compound; case; functional; remark; result
alpha-GaN; (Be_Ga + Mn_Ga) complex, in its lowest form at each charge; r²SCAN; not checked against measurements; "relaxation volume (charge -1, Fermi level at the valence band top) -5.8 Å³; relaxation volume (charge -1, Fermi level at the conduction band bottom) -11.5 Å³; slope of the formation energy with tensile biaxial strain in the (001) plane (charge -1, Fermi level at the valence band top) 97 meV/%; slope of the formation energy with tensile strain under uniaxial stress along [100] (charge -1, Fermi level at the valence band top, minimum over orientations) 31 meV/%; slope of the formation energy with tensile strain under uniaxial stress along [100] (charge -1, Fermi level at the valence band top, maximum over orientations) 37 meV/%"
bare Ru(0001); band of the symmetric N-H stretch of NH2 bonded to two Ru (2 modes per cell) at the reacting site after the step N2H4 → NH2* + NH2* (N2H4 dissociates at its N-N bond), 1.0 nm² cell; r2SCAN+rVV10; "not checked against measurements; the product may have lower forms"; infrared intensity (per cell, field normal to the surface) 1.3 km/mol
bare monoclinic-phase ZrO2 (-111) substrate; "surface O atom (bonded to 2 Zr, and to Br of the adsorbate; 0.1 Å above the adsorbate-free surface's top heavy atom) beside reacted Br2 (split into Br (on Zr) and Br (on O and Zr)), coverage 0.75 per nm²"; r2SCAN ΔSCF on r2SCAN+rVV10 geometries; "its lab check passed, but had no case like this; other products may be lower"; "core-level O 1s binding energy (from the vacuum level of the adsorbate-free surface, calibrated to one measured line) 536.25 eV; core-level O 1s binding-energy shift (relative to the substrate's own line) 1.10 eV; initial-state part of the O 1s shift (relative to the substrate's own line) 1.22 eV; final-state (screening) part of the O 1s shift (relative to the substrate's own line) -0.12 eV"
transition state 1 of the Al(OH)2(H2O)-OAl(OH)2(H2O) + H2PO4⁻ reaction in water (Al–O scission, cluster model of Al2O3); "3 further explicit waters, etchant at 1 mol/L, a path on which the metal first binds the new group; at this point: Al-O forms and H transfer"; ωB97M-V/SMD//B3LYP-D4; -; "Al-O Wiberg bond order (bond to the leaving group) 0.41; intrinsic atomic orbital charge on the central Al 1.49 e; intrinsic atomic orbital charge on the leaving O -0.89 e; Al-O Wiberg bond order (forming bond) 0.20"